Simulation summary

With HSE06, we obtain for rhombohedral ordered GaAs0.8Sb0.2 (R-3m, no. 166) a calculated energy gap of 0.0 eV.

With PBEsol, we obtain for hexagonal GaHf6Si (P-6m2, no. 187) a formation energy per atom of -0.3 eV atom⁻¹.

With r2SCAN, we obtain for YSi2 (P6/mmm) (+3.38% shear strain between [1-100] and [11-20]) an average nearest-neighbour interatomic distance of 2.580 Å, a shortest Y–X distance (X in the first shell) of 3.048 Å and a d_max from Y to its first coordination shell of 3.122 Å.

Calculations on Sc3FeO6 (Cmc21) with r2SCAN (remark: not the ground state) yield a net spin moment of 0.5 Bohr magnetons per atom.